Computed values

Crystal & Symmetry & Case & Theory & Remark & Result \\
\hline
AlCoRhZr & F-43m & - & PBEsol+DMFT & not the ground state & maximum dynamically screened moment of a d shell in the paramagnetic state 0.606 μB; largest instantaneous d-shell magnetic moment 1.503 μB; effective mass enhancement 1.837 \\
Mg2Sc2Ni & Fmmm & - & PBEsol+DMFT & - & maximum dynamically screened moment of a d shell in the paramagnetic state 0.067 μB; largest instantaneous d-shell magnetic moment 1.013 μB; effective mass enhancement 1.071 \\
Al2C2Hf3Ti & P3m1 & - & PBEsol+DMFT & - & maximum dynamically screened moment of a d shell in the paramagnetic state 0.035 μB; largest instantaneous d-shell magnetic moment 1.546 μB; effective mass enhancement 1.033 \\
ordered Ta0.8Nb0.2 & R-3m & - & PBEsol+DMFT & - & maximum dynamically screened moment of a d shell in the paramagnetic state 0.129 μB; largest instantaneous d-shell magnetic moment 1.729 μB; effective mass enhancement 1.024 \\
Mn2N & P6_3/mmc & +1.2% biaxial strain parallel to (0001) & PBEsol+DMFT & - & maximum dynamically screened moment of a d shell in the paramagnetic state 0.418 μB; largest instantaneous d-shell magnetic moment 2.057 μB; effective mass enhancement 1.547 \\
TaTi4C5 & I4/m & - & PBEsol+DMFT & - & maximum dynamically screened moment of a d shell in the paramagnetic state 0.000 μB; largest instantaneous d-shell magnetic moment 1.490 μB; effective mass enhancement 1.044 \\
NiNb2O6 & C2/m & - & PBEsol+DMFT & - & maximum dynamically screened moment of a d shell in the paramagnetic state 1.875 μB; largest instantaneous d-shell magnetic moment 1.914 μB \\
Ir2MgMo & P4/mmm & - & PBEsol+DMFT & - & maximum dynamically screened moment of a d shell in the paramagnetic state 0.097 μB; largest instantaneous d-shell magnetic moment 1.750 μB; effective mass enhancement 1.044 \\